{"compound": "Cd4ZnS5", "system": "(010) film, about 10 Å thick ({110} on the underlying cubic axes)", "method": "TASK", "conduction band minimum below the vacuum level [eV]": 3.18}
{"compound": "Fe4GaZn", "space_group": "C2/m", "method": "HISS", "density of states within about 0.2 eV of the Fermi energy [states/eV per atom]": 0.237, "spin polarisation near the Fermi level [%]": -7.01, "largest local magnetic moment (spin contribution) [Bohr magnetons]": 2.929}